Computed values

Q: What does PBE0 give for Lu on the Hf site paired with N on the O site in monoclinic hafnium dioxide in P2₁/c (remark: the host may rearrange around Lu_Hf–N_O(+2); the host may rearrange around N_O(+3))?
A: The association energy ((Lu_{Hf}–N_{O})²⁺ formed from Lu_{Hf}⁻ + N_{O}³⁺, positive if bound) is 1.04 eV.

Task: estimate the HSE06 hybrid DFT result for C on the As site paired with In on the Ga site in gallium monoarsenide.
Answer: association energy (Fermi energy at the valence band edge, positive if bound) 0.11 eV, association energy (Fermi energy at mid-gap, positive if bound) 0.11 eV, association energy (Fermi energy at the conduction band edge, positive if bound) 0.11 eV and association energy (neutral defects, positive if bound) 0.11 eV

Task: estimate the r2SCAN meta-GGA result for a vacancy of Zn next to interstitial H in ZnTe in F-43m.
Answer: association energy ((V_{Zn}–Hᵢ)⁻ formed from V_{Zn}²⁻ + Hᵢ⁺, positive if bound) 1.39 eV

Task: estimate the HSE06 hybrid DFT result for Al on the Si site paired with B on the Si site in low quartz (silicon(IV) oxide).
Answer: association energy ((Al_{Si}–B_{Si})⁻ formed from Al_{Si}⁻ + B_{Si}⁰, positive if bound) 0.62 eV and association energy ((Al_{Si}–B_{Si})²⁻ formed from Al_{Si}⁻ + B_{Si}⁻, positive if bound) -1.12 eV

Task: estimate the HSE06 hybrid DFT result for C on the O site paired with C on the O site in β-gallia (remark: C_O–C_O(+6) may not be converged; the host may rearrange around C_O–C_O(+6); the host may rearrange around C_O(+2)).
Answer: association energy ((C_{O}–C_{O})⁶⁺ formed from C_{O}²⁺ + C_{O}⁴⁺, positive if bound) -1.23 eV

Q: What does PBE0 give for Zn on Al's site next to Zr on Al's site in wurtzite AlN in P63mc?
A: The association energy ((Zn_{Al}–Zr_{Al})⁺ formed from Zn_{Al}⁰ + Zr_{Al}⁺, positive if bound) is 0.17 eV, the association energy ((Zn_{Al}–Zr_{Al})⁰ formed from Zn_{Al}⁻ + Zr_{Al}⁺, positive if bound) is 0.65 eV and the association energy ((Zn_{Al}–Zr_{Al})⁻ formed from Zn_{Al}⁻ + Zr_{Al}⁰, positive if bound) is 0.20 eV.

Task: estimate the HSE06 hybrid DFT result for Mg on the Hf site paired with an interstitial H atom in monoclinic hafnium zirconate in Pc (ordered mixed crystal) (remark: the host may rearrange around Mg_Hf–H_i(+2); a lower state of Mg_Hf–H_i(+2) may be missing; the host may rearrange around Mg_Hf(+1); a lower state of Mg_Hf(+1) may be missing).
Answer: association energy (Fermi level at the host's own trapped hole's level, positive if bound) 0.60 eV

Task: estimate the r2SCAN meta-GGA result for Al on Zn's site next to Mg on Zn's site in InGaZnO4 in P2/m (an ordered alloy).
Answer: association energy ((Al_{Zn}–Mg_{Zn})⁺ formed from Al_{Zn}⁺ + Mg_{Zn}⁰, positive if bound) 0.01 eV

Task: estimate the r2SCAN meta-GGA result for Hf on the In site paired with W on the In site in bixbyite indium sesquioxide in Ia3̄ (remark: Hf_In–W_In(+4) may not be converged).
Answer: association energy ((Hf_{In}–W_{In})⁴⁺ formed from Hf_{In}⁺ + W_{In}³⁺, positive if bound) -0.93 eV

Q: What does HSE06 hybrid DFT give for Sr on the Zr site paired with an O monovacancy in monoclinic zirconium oxide (remark: the host may rearrange around Sr_Zr–v_O(+2); the host may rearrange around Sr_Zr(0))?
A: The association energy ((Sr_{Zr}–V_{O})²⁺ formed from Sr_{Zr}⁰ + V_{O}²⁺, positive if bound) is 0.92 eV.

Task: estimate the HSE06 hybrid DFT result for Mg on C's site next to Mg on C's site in C in Fd-3m.
Answer: association energy ((Mg_{C}–Mg_{C})²⁻ formed from Mg_{C}⁻ + Mg_{C}⁻, positive if bound) 4.40 eV

Task: estimate the r2SCAN meta-GGA result for C on the Ga site paired with P on the N site in gallium mononitride (remark: C_Ga–P_N(+1) can rearrange into a lower defect; C_Ga–P_N can rearrange into a lower defect).
Answer: association energy ((C_{Ga}–P_{N})⁺ formed from C_{Ga}⁺ + P_{N}⁰, positive if bound) 1.59 eV